| crystal | space group | functional | result |
|---|---|---|---|
| Zr6ON | P-31c | r2SCAN meta-GGA | colour CIELAB (L*) 77; colour CIELAB (a*) 0.00; colour CIELAB (b*) 1; colour CIELAB (C*) 1 |
| Co₂Pt | I4/mmm | r2SCAN meta-GGA | absorption of a small sphere in water (400 to 700 nm) 13 μm²/μm³; absorption of a small sphere in water (700 to 1350 nm) 3.1 μm²/μm³ |
| CuTeF₆ | P1̄ | r2SCAN meta-GGA | gap slope with pressure 151 meV/GPa; theoretical gap slope with log volume -1.70 eV; theoretical least direct gap slope with log volume -1.24 eV; log moment slope with log volume -0.27; hydrostatic bulk modulus 11.3 GPa |
| La₄Pt₃ | R3̄c | r2SCAN meta-GGA | states at Fermi level with spin-orbit coupling 0.81 per eV per atom; cohesive energy with spin-orbit coupling 5.50 eV/atom |